Computed values

With DFT (r2SCAN), we obtain for a two-dimensional structure of PtSSe (space group C2/m) (3-layer slab) a calculated bandgap energy of 0.83 eV.

With DD-r²SCANH+SOC, we obtain for a neutral Hf vacancy in HfSnS4 (space group C2/m) (36-atom cell) a calculated largest energy gap near the Fermi level of 1.322 eV and a calculated occupied-unoccupied gap of 1.322 eV.

Calculations on Lu4ZrTi3O14 (space group R-3m) with hybrid DFT (HSE06) (remark: doubtful: it includes the strain energy of another functional's geometry) yield an energy of mixing ΔE_mix (reference states: Lu₂Ti₂O₇ and Lu₂Zr₂O₇, both in space group Fd3̄m) of 0.241 meV/atom.

Calculations on YAu₃ (space group Pmmn) with DFT (PBEsol) yield a Debye characteristic temperature from elastic data of 191.7 K.